Computed values

Task: estimate the BEEF-vdW result for a neutral Ti-on-Zr antisite defect (Ti_Zr) in a sheet of Zr2TiTe6 (27-atom host supercell).
Answer: E_vac − E_F 5.17 eV

Q: What does GGA-PBEsol give for the (100) surface of SrRu2SiP (space group I4mm) (8.2 Å film)?
A: The E_vac − E_F is 3.97 eV.